According to HSE06, defective WZ Al₀.₇₅Sc₀.₂₅N ([V_cation] = 2.08% of cation sites, [V_N] = 2.08% of N sites, mutually compensating) (stress-free, one quasi-random Al35Sc12N47 cell) (remark: the same calculation in r2SCAN+rVV10 missed its lab check) has an optical permittivity perpendicular to c of 4.60 and an optical permittivity along c of 4.84.

At the LDA level, magnesium-doped wurtzite ZnO (16.7% of cation sites) ((0001) film at -3% biaxial strain, one quasi-random Zn40Mg8O48 cell) (remark: the same calculation in r2SCAN+rVV10 missed its lab check) shows an optical permittivity perpendicular to c of 4.39 and an optical permittivity along c of 4.60.